Simulation summary

- splitting of chemisorbed MoOI into adsorbed MoO and an iodine adatom on Si-terminated MoSi2(112) with the tetragonal structure: rev-vdW-DF2 (remark: this method puts whole depositions too far uphill) reaction energy relative to isolated adsorbed species, without coadsorbate interactions 0.27 eV
- otherwise H-terminated Si(001)-(2×1) with rebonded SB steps, reaction PCl3(g) → PCl2* + Cl* (dissociative adsorption) at two neighbouring rebonded atoms at a step's foot (bare Si and bare Si), periodic surface cell, 4.73 nm²: RPBE//r²SCAN+rVV10 (remark: not checked against measurements) E_ads before reaction (negative = bound) -0.50 eV, energy change on going from the separated reactants to the product -2.50 eV
- beta-Si3N4, oxygen at an interstitial site next to a vacancy on the silicon sublattice (O_i–V_Si), q = -3, point group Cs: HSE06 at r²SCAN's lattice (remark: the defect has a further local mode, which wasn't calculated) bond length r(O–N) in the defect centre 1.318 Å
- aminated m-HfO2(001) with 3.8 bridging NH2/nm² and 3.8 bridging OH/nm², surface N atom (bonded to 3 H and Hf; donating 2 H bonds to O; 0.9 Å above the adsorbate-free surface's top heavy atom) beside reacted acetic acid (split into C2H3O2 (on Hf) and H (on N)), adsorbed at an areal density of 0.95/nm²: r²SCAN+rVV10 (remark: the surface is metastable, as it has a lower form; other products may be lower) shortest N–H bond 1.01 Å, length of the longest nitrogen–hydrogen bond 1.03 Å, d_N-Hf 2.37 Å, H···O length of the shortest donated hydrogen bond 1.83 Å
- reaction WH2Cp2* → WH2(cyclo[CCHCHCHCH])(Cp)* + H* on W(110): optB88-vdW//rev-vdW-DF2 (remark: this method puts whole depositions too far uphill) reaction energy relative to isolated adsorbed species, without coadsorbate interactions -0.81 eV
- hydroxylated wurtzite ZnO(0001), with 5.6 bridging OH per nm², surface Zn atom (bonded to 3 O, and to Cl of the adsorbate; 1.4 Å below the adsorbate-free surface's top heavy atom) beside the adsorbed product of the step O-H* + AlCl3 → O-AlCl2* + HCl, coverage 0.92 per nm²: r²SCAN ΔSCF on r²SCAN+rVV10 geometries (remark: its lab check passed, but had no case like this; the slab has an unscreened polarization field; the slab's own field lowers the top's lines by roughly 0.2 eV against the substrate's; the product may have lower forms) zinc 2p3/2 core-electron binding energy shift (ΔCEBE) from the same level in the substrate 0.44 eV, initial-state contribution to the substrate-referenced zinc 2p3/2 binding-energy shift 0.40 eV
- 2H-WSe2, antimony substituting for tungsten (Sb_W), μi = μi(pure element) for every species: rev-vdW-DF2 with HSE06 band edges (remark: not checked against measurements) defect formation energy E^f for a mid-gap Fermi level 4.18 eV, most stable charge state with the Fermi level at midgap -1 e
- the gas-phase dissociative electron attachment e⁻ + CH3CHF → CH3CF⁻ + H, parent molecule: 1-fluoroethyl radical: r²SCAN-D4//ωB97X-D3(BJ) (remark: not checked against measurements) thermochemical threshold Eth(0 K) 3.49 eV
- AlN, gallium substituting for aluminum (Ga_Al), most favourable atomic arrangement for each defect charge: r²SCAN (remark: not checked against measurements) P_min (q = 0), lowest principal value of the elastic dipole tensor Pij (P > 0 for expansion) 2.2 eV, intermediate eigenvalue of the elastic dipole tensor in charge state 0 (positive for lattice expansion) 2.2 eV, elastic dipole tensor, max. principal value (q = 0, > 0 for expansion) 3.1 eV
- gas-phase dissociative electron attachment e⁻ + Ir(acac)(CO)2 → Ir(CO)2⁻ + acac, acac: acetylacetonato: B2GP-PLYP-D3(BJ)//ωB97X-D3(BJ) (remark: not checked against measurements) thermochemical threshold Eth(0 K) 2.41 eV
- gas-phase reaction InH2(SiMe3) → InH + SiHMe3: ωB97M(2)//PBE0-D3(BJ) (remark: not checked against measurements) one-step enthalpic barrier at 298 K 127.2 kJ/mol
- surface reaction CH3NHCH2_ads → CH3NHCH_ads + H_ads on single-crystal Ir(111): r²SCAN+rVV10//rev-vdW-DF2 (remark: not checked against measurements) reaction energy relative to isolated adsorbed species, without coadsorbate interactions -0.25 eV
- C (Fd-3m), Al on C's site next to interstitial H, charge 0, Cs symmetry: HSE06 at r²SCAN's lattice bond length r(H–C) in the defect centre 1.097 Å
- bare Cu(100), ordered monolayer of the phosphonic acid C4H11O3P (R-PO(OH)2 → RPO3* + H2, R = butyl), 5.26 molecules per nm², 2 per cell: BEEF-vdW on rev-vdW-DF2 geometries (remark: not checked against measurements) grafting energy per molecule from the vapour onto the ungrafted surface (favourable when negative) 0.12 eV, work function of the bare surface 4.74 eV
- gaseous In(NEtMe)2, name: bis(ethylmethylamido)indium: ωB97M-V//ωB97X-D3(BJ) (remark: spin-contaminated; the ion is at best metastable) ΔE_relax (cation, neutral geometry → cation geometry) -0.95 eV
- a polycrystalline θ-CuAl2 interconnect line with a 1 nm nonconducting liner, trench twice as deep as wide, 295 K, diffuse walls, grains as long as the conductor is wide: PBEsol + a Boltzmann-Landauer line model (remark: not checked against measurements; some of the line model's inputs missed their lab checks; the grain boundaries' resistance may not be converged) line resistance (8 nm trench width) 3070 Ω/μm, line resistance (10 nm trench width) 1450 Ω/μm, line resistance (15 nm trench width) 413 Ω/μm, line resistance (20 nm trench width) 180 Ω/μm, line resistance (50 nm trench width) 16.4 Ω/μm, line resistance (12 nm trench width) 814 Ω/μm
- single Sc adatom on a free-standing h-BN monolayer containing a single N vacancy: rev-vdW-DF2 on r²SCAN+rVV10 geometries (remark: the same calculation in r2SCAN+rVV10 missed its lab check) energy of the transition state for crossing the sheet, with the free atom as zero 0.45 eV, transition-state energy of through-layer migration, adatom on the pristine layer as reference 0.99 eV
- Hf0.5Zr0.5O2:Ca (Pca2₁, 6.25% cation-site substitution, 3.12% of O sites vacant for charge balance), fully relaxed, one Hf15Zr15Ca2O62 special quasirandom structure (SQS), single-domain, x_1 along the long axis and x_3 along P, with P referenced to fluorite: PBEsol (remark: not checked against measurements) C44 78 GPa, C55 72 GPa, C66 102 GPa
- Cu2O(100) with 5.6 bridging OH per nm² (a model of copper's native oxide), dichlorobis(cyclopentadienyl)hafnium adsorbed, 1.43 nm² cell: transition-state theory on HSE06-D3(BJ)//r²SCAN+rVV10 (remark: not checked against measurements) molecular desorption activation energy from the local Arrhenius slope at 250 °C 1.34 eV, log10 of the molecular desorption rate constant in s⁻¹ at 150 °C 2.5, log10 of the molecular desorption rate constant in s⁻¹ at 250 °C 5.6, log10 of the molecular desorption rate constant in s⁻¹ at 350 °C 7.6, log10 of the molecular desorption rate constant in s⁻¹ at 450 °C 9.1
- InGaZnO4 with an amorphous structure, O atom (bonded to 1 In, 2 Ga and 1 Zn; 2.70 Å from the defect) at an O vacancy (charge 0; the missing O was bonded to 2 Ga and 1 Zn; nearest metals Ga at 1.3 Å, Zn at 1.9 Å, Ga at 2.5 Å, Ga at 3.1 Å and Zn at 3.4 Å): HSE06 on r²SCAN geometries (remark: such values missed their lab check; a learned potential made the glass) ¹⁷O quadrupolar coupling constant C_Q 2.89 MHz
- clean TiN(100) surface, bis(ethylcyclopentadienyl)ruthenium adsorbed on a full inhibitor layer of benzenethiol (bound by PhSH → C6H5S* + ½ H2; 2.8 per nm²), less one molecule per cell,, 1.78 nm² surface unit cell, gas-phase pressure of 10 Pa: transition-state theory on optB88-vdW//r²SCAN+rVV10 (remark: not checked against measurements; its electronic state is in doubt; with estimated vibrations) lg θeq for molecular adsorption at 250 °C, with no reactions considered -4.8
- NiSi (Pnma, #62), freestanding 0.84-nm-thick (001)-oriented thin film, atomic layers: 12, termination: Si on Ni (both surfaces), as-cut outer layer spacing: 0.59 Å, adsorbate: O (ordered, top surface), coverage: 5.9 atoms/nm²: r²SCAN (remark: not checked against measurements) oxygen adsorption energy ΔE_ads per adatom (referenced to ½ O2, negative if favorable, without zero-point correction) -3.12 eV
- monoclinic ZrO2 (P21/c, #14), oxygen divacancy (V_O–V_O), charge -1, spin 1/2, on the O site with 4 Zr at a mean 2.21 Å and the O site with 4 Zr at a mean 2.21 Å, about Ci symmetry, nucleus: Zr with 6 O at 2.05 to 2.29 Å, 3.36 Å from the atom with the most spin, mean of 2 alike: r²SCAN on HSE06 geometries (remark: not checked against measurements) quadrupolar coupling constant of ⁹¹Zr -33.1 MHz
- isolated Zn⁰–Ge⁰ atom pair, lowest state found, classical two-body scattering using the repulsive portion of V(R), COM collision energy: scalar-relativistic r²SCAN (remark: not checked against measurements) σMT(E = 100 eV) 3.64 Å², σMT(E = 300 eV) 2.33 Å², σMT(E = 1000 eV) 1.27 Å², σMT(E = 3000 eV) 0.646 Å²